Crystal & Space group & Case & Method & CBM effective mass [mₑ] \\
\hline
zirconium germanate & P4/nbm & +2% biaxial strain parallel to (001) & r2SCAN & 1.63 \\
KIrSe₂ & R3̄m & - & optB88-vdW & 0.34 \\